formula & symmetry & system & functional & remark & distance from the Ti atom to its nearest neighbour, P (charge -1) [Å] \\
\hline
ordered In0.5Al0.5P & P-4m2 & titanium interstitial (Ti_i) & r²SCAN & this charge state isn't settled & 2.58 \\